First-principles data

Crystal & Space group & System & Theory & Remark & Highest Γ-point phonon frequency [cm^-1] \\
\hline
ordered CaHgSi0.5Ge0.5 & P-6m2, no. 187 & - & DFT (PBEsol) & without LO-TO splitting & 267 \\
CsRb3H4Se4 & P1 & -1% uniaxial strain along [100] & DFT (r2SCAN) & without LO-TO splitting & 2365 \\
Ti2Pd3 & C2/m, no. 12 & - & SevenNet-l3i5 (machine-learned potential) & without LO-TO splitting & 186 \\
GaAl2B2N5 & Imm2, no. 44 & - & DFT (r2SCAN) & without LO-TO splitting & 1053 \\
ordered Sn0.5Ge0.25Si0.25 & P-6m2, no. 187 & - & DFT (PBEsol) & without LO-TO splitting & 427 \\
CoPtF6 & R-3 & -0.8% biaxial strain in the (10-10) plane & hybrid DFT (HSE06) & without LO-TO splitting & 631 \\
purple plague (AuAl2) & - & - & DFT (PBEsol) & without LO-TO splitting & 266 \\
Ba4ZnO5 & I4 & - & rigid-ion Morse (force field) & doubtful: it relaxed to a cell whose proportions differ from the given one's by over 8%; without LO-TO splitting & 472 \\
YCuSSe & Cmm2, no. 35 & - & MACE-MPA-0 (machine-learned potential) & without LO-TO splitting & 320 \\
ordered In0.5Al1.5NAs & P3m1, no. 156 & - & DFT (PBEsol) & without LO-TO splitting & 666 \\
MgCdZnO3 & P3m1 & -1.5% biaxial strain in the (0001) plane & DFT (PBEsol) & without LO-TO splitting & 605 \\
Rb2TiBr4Cl2 & I4/mmm, no. 139 & - & DFT (PBEsol) & without LO-TO splitting & 343 \\